fluorinated α-Al2O3(0001), with 15.3 F per nm², reaction Al* + 3 F* + Si(CH3)3(OCH3)(g) → Al vacancy + AlF2(OCH3)(g) + SiF(CH3)3(g) at a top Al atom (originally bonded to 3 O and 3 F), 1.37 nm² cell
functional: rev-vdW-DF2//r2SCAN+rVV10
remark: r2SCAN+rVV10 missed its lab check on which materials etch
overall reaction energy per atom removed: 3.97 eV

clean (-111) facet of m-HfO2, reaction Hf* + 4 iPrOH(g) → Hf vacancy holding 4 H + Hf(OiPr)4(g) at a top Hf atom (originally bonded to 6 O), 1.31 nm² supercell
functional: ωB97M-V//r2SCAN+rVV10
remark: r2SCAN+rVV10 missed its lab check on which materials etch; the last uptake includes an O atom's return to its site
overall reaction energy per atom removed: -0.58 eV

fivefold-coordinated site on the α-AlF3 (01-12) surface, reaction Al* + 3 F* + 3 H(Me2amd)(g) → Al vacancy + Al(Me2amd)3(g) + 3 HF(g) (Me2amd = N,N'-dimethylacetamidinate) at a top Al atom (originally bonded to 5 F), 1.92 nm² supercell
functional: RPBE//r2SCAN+rVV10
remark: r2SCAN+rVV10 missed its lab check on which materials etch
overall reaction energy per atom removed: 4.79 eV

(111)-oriented bixbyite In2O3 with a clean surface, reaction In* + 3 HCl(g) + 2 N2H4(g) → In vacancy holding 3 H + InCl3(N2H4)2(g) at a top In atom (originally bonded to 5 O), 1.78 nm² supercell
functional: r2SCAN+rVV10
remark: not checked against measurements
overall reaction energy per atom removed: -3.85 eV

β-ZrF4(100), reaction Zr* + 4 F* + 2 HCl(g) → Zr vacancy + ZrF2Cl2(g) + 2 HF(g) at a top Zr atom (originally bonded to 6 F), 1.54 nm² cell
functional: rev-vdW-DF2//r2SCAN+rVV10
remark: r2SCAN+rVV10 missed its lab check on which materials etch
overall reaction energy per atom removed: 3.02 eV

(0001) surface of LaF3, reaction La* + 3 F* + CH3OH(g) → La vacancy + LaF2(OCH3)(g) + HF(g) at a top La atom (originally bonded to 9 F), 1.33 nm² supercell
functional: ωB97M-V//r2SCAN+rVV10
remark: r2SCAN+rVV10 missed its lab check on which materials etch
overall reaction energy per atom removed: 7.13 eV

bulk Ga2O3 in C2/m, etch reaction 1/2 Ga2O3(s) + 3 CF3COOH(g) → Ga(CF3COO)3(g) + 1.5 H2O(g)
functional: RPBE//r2SCAN+rVV10
remark: only r2SCAN+rVV10 has a lab check's verdict
overall reaction energy per atom removed: 0.11 eV